Computed values

| crystal | space group | system | method | static dielectric constant ε_s (AMSET input) | ħω_po [meV] |
|---|---|---|---|---|---|
| half-Heusler TaRuSb | - | - | phonons at Γ and the response to a field (r²SCAN) | 29.7 | 35 |
| ilmenite-type CuVO3 | R-3 | - | phonons at Γ and the response to a field (r²SCAN) | 36.5 | 53 |
| tetragonal MgCdZn2O4 | I-42m | - | phonons at Γ and the response to a field (r²SCAN) | 8.5 | 66 |
| tetragonal Ag2CdSiTe4 | I-42m | - | phonons at Γ and the response to a field (r²SCAN+rVV10) | 11.7 | 18 |
| monoclinic Sr2GeO4 (strontium orthogermanate) | P2_1/c | - | phonons at Γ and the response to a field (r²SCAN) | 12.2 | 48 |
| orthorhombic SnSe (tin selenide) | Pnma | - | phonons at Γ and the response to a field (r²SCAN+rVV10) | 30.5 | 22 |
| tetragonal MgZnTe2 | I-42d | temperature: 900, bands: hse06, carriers: electrons, doping: 19 | phonons at Γ and the response to a field (r²SCAN+rVV10) | 8.7 | 29 |
| rhombohedral CdInPS | R3m | - | phonons at Γ and the response to a field (r²SCAN+rVV10) | 10.7 | 38 |
| chalcopyrite silver gallium sulfide | I-42d | - | phonons at Γ and the response to a field (r²SCAN+rVV10) | 8.9 | 38 |
| NaCuSe2 | Pnnm | - | phonons at Γ and the response to a field (r²SCAN+rVV10) | 13.8 | 25 |
| BaSe2S | P21 | temperature: 300, bands: hse06, carriers: holes, doping: 19 | phonons at Γ and the response to a field (r²SCAN) | 13.0 | 18 |
| orthorhombic Zn3V2O8 (zinc orthovanadate) | Cmce | - | phonons at Γ and the response to a field (r²SCAN) | 13.1 | 58 |
| CaCd2Te3 | Cc | - | phonons at Γ and the response to a field (r²SCAN+rVV10) | 8.8 | 20 |
| tetragonal MgAl2Te4 | I-4 | temperature: 300, carriers: electrons, doping: 19 | phonons at Γ and the response to a field (r²SCAN+rVV10) | 8.5 | 34 |
| orthorhombic Ca3HgO4 | Pmmn | - | phonons at Γ and the response to a field (r²SCAN) | 11.1 | 57 |
| orthorhombic CuGePS | Pca2_1 | temperature: 600, bands: hse06, carriers: electrons, doping: 19 | phonons at Γ and the response to a field (r²SCAN+rVV10) | 13.2 | 36 |
| hexagonal NaBeSb | P6_3/mmc | - | phonons at Γ and the response to a field (r²SCAN+rVV10) | 12.4 | 24 |
| tetragonal Sr2Ca2Sb2O | I4/mmm | - | phonons at Γ and the response to a field (r²SCAN+rVV10) | 17.1 | 27 |
| Na3InO3 | P21/c | temperature: 900, bands: hse06, carriers: electrons, doping: 19 | phonons at Γ and the response to a field (r²SCAN) | 8.1 | 48 |
| rhombohedral Sc3GaS6 | R3 | - | phonons at Γ and the response to a field (r²SCAN) | 25.3 | 40 |
| tetragonal Cu2MgSnS4 (copper magnesium tin sulfide) | P-42m | - | phonons at Γ and the response to a field (r²SCAN) | 10.7 | 39 |
| monoclinic Be2Sn2AsP3 | C2 | - | phonons at Γ and the response to a field (r²SCAN+rVV10) | 12.1 | 37 |
| orthorhombic Cu2HgSiS4 | Pmn2_1 | - | phonons at Γ and the response to a field (r²SCAN) | 12.5 | 19 |
| tetragonal Ag2AlBS4 | I-4 | - | phonons at Γ and the response to a field (r²SCAN) | 8.5 | 39 |